[LAK with a full core hole on r²SCAN geometries] non-crystalline In-Ga oxide of metal composition In:Ga = 3:1, O atom (neighbours In at 2.13 Å (which has 7 O), In at 2.14 Å (5 O), In at 2.16 Å (6 O), In at 2.32 Å (6 O)), defect-free, quenched sample 1, 1 eV broadening, energy scale calibrated to ZnO's measured peak (remark: not checked against measurements; a learned potential made the glass): peak cross-section of the O K-edge absorption (1st of 3 peaks) = 0.97 Mb, peak cross-section of the O K-edge absorption (2nd of 3 peaks) = 0.75 Mb, peak cross-section of the O K-edge absorption (3rd of 3 peaks) = 0.93 Mb
[r2SCAN meta-GGA] S-doped GaAs (F-43m, 6.25% of As sites substituted, 1.4×10²¹ cm⁻³), periodic array of neutral dopants, at the undoped r2SCAN lattice, no spin-orbit coupling (remark: the same calculation in HSE06 missed its lab check): computed change in the band gap on doping (between the host-like band edges) = -0.095 eV